Crystal & Symmetry & Case & Functional & Remark & Result & experiment \\
\hline
CdSnO3 & C2/m & - & PBEsol & - & lattice constant a 13.89 Å; lattice constant b 3.277 Å; lattice constant c 6.295 Å; density 6.712 g/cm³; mean distance to the nearest neighbour 2.043 Å; β of the conventional cell 105.4 ° & CdSnO3 (perovskite type, Pnma): density 7.615 g/cm³ (X-ray cell volume) \\
tetragonal ZrHfPb$_{2}$O$_{6}$ & P4/mmm, tetragonal & - & HSE06@PBE & - & computed band gap 3.5 eV & - \\
trigonal WGeSi$_{2}$O$_{8}$ & P3m1, trigonal & - & PET-OMAD-S (machine-learned potential) & - & volume 22 Å³/atom & - \\
LaFe4Sb12 & Im-3 & - & PBEsol & - & density of states within about 0.4 eV of the Fermi level 0.357 states/eV per atom; spin polarisation near the Fermi level -33.11 %; largest spin moment on one atom 0.243 μB & - \\
ordered W$_{0.5}$Mo$_{0.5}$S$_{2}$ & - & freestanding sheet, uniaxial Δa/a$_{0}$ = +3.2%, with a the shortest lattice vector & PBEsol & - & transverse strain in the plane -0.738 % & - \\
trigonal Mo$_{2}$SSe$_{2}$Te & P3m1, trigonal & under 6 GPa & PBE0 & - & computed band gap 1.2 eV & - \\
orthorhombic Sn$_{3}$Mg & Cmmm, orthorhombic & with the lattice vectors of MgIn$_{3}$ & revTPSS & doubtful: the k-mesh, or the interpolation on it, may be too coarse & density of states within about 0.2 eV of the Fermi level 0.525 states/eV per atom; mean Fermi velocity 8.904 10⁵ m/s & - \\
Sr2HfSnO6 & I4/m & - & HSE06 & - & computed smallest direct gap 5.994 eV & - \\
ZnSiN2 & R3m & +3% biaxial strain in the (10-10) plane, other dimensions held & HSE06 & - & computed smallest direct gap 1.613 eV & - \\
SnSe & - & freestanding sheet, isotropic in-plane strain of +1.2% & PBEsol & - & computed band gap 1.0 eV & - \\
PbSe & - & freestanding sheet & PBEsol & without LO-TO splitting & highest zone-center phonon frequency 172 cm-1 & - \\
perovskite ZrBaS$_{3}$ & Pnma, orthorhombic & biaxially strained by +1.5% in the (010) plane & PBE & - & mean electron effective mass 0.30 m_e & - \\